* (100) Ta4WC5 surface (space group C2/m, monoclinic), 13.5-Å-thick slab: GGA-PBEsol density of states N(E) averaged over approximately EF ± 0.2 eV 0.441 states/eV per atom
* (100) V3W3Mo2 surface (space group Immm, orthorhombic), 6.1-Å-thick slab: r²SCAN+rVV10+SOC (remark: doubtful: the cells may differ in a second way, such as a distortion that only some of them made, so their differences needn't come from the stated change) density of states N(E) averaged over approximately EF ± 0.2 eV 0.940 states/eV per atom
* (10-10) Ti3Rh4Au surface (space group R-3m, rhombohedral), 5.0-Å-thick slab: r²SCAN density of states N(E) averaged over approximately EF ± 0.2 eV 0.582 states/eV per atom
* (100) V3PtN surface (space group C2/m, monoclinic), 13.2-Å-thick slab: GGA-PBEsol density of states N(E) averaged over approximately EF ± 0.2 eV 0.888 states/eV per atom
* La3Ni4Ga2 (space group C2/m, monoclinic): LDA density of states N(E) averaged over approximately EF ± 0.2 eV 0.806 states/eV per atom
* Zr2CuSi4 (space group Cmcm), (001) surface, 9.2 Å film: GGA-PBEsol density of states N(E) averaged over approximately EF ± 0.2 eV 0.479 states/eV per atom
* (010) Ti4Ni2P3 surface (space group Amm2, orthorhombic), 16.1-Å-thick slab: HSE06 density of states N(E) averaged over approximately EF ± 0.2 eV 0.418 states/eV per atom
* (10-11) Ni3Sn2 surface (space group R-3m, rhombohedral), 8.8-Å-thick slab: LDA density of states N(E) averaged over approximately EF ± 0.2 eV 0.756 states/eV per atom